Computed values

- ordered Hf0.5Zr0.5O2 (No. 4), interstitial Ag, atomically ordered alloy: DFT (r2SCAN) (remark: the spin is unsure; a lower state may be missing) unpaired electrons (charge +3) 0.0, unpaired electrons (charge +2) 1, unpaired electrons (charge +1) 0.0, local moment on the Ag atom (charge +2, in its PAW sphere) 0.35 μB
- tetragonal ordered Ga0.5Al0.5Sb (No. 115), substitutional Pt impurity at the Al site, atomically ordered alloy: r²SCAN+rVV10 (remark: the spin is unsure) unpaired electrons (charge 0) 1, unpaired electrons (charge -2) 1, local moment on the Pt atom (charge -2, in its PAW sphere) 0.23 μB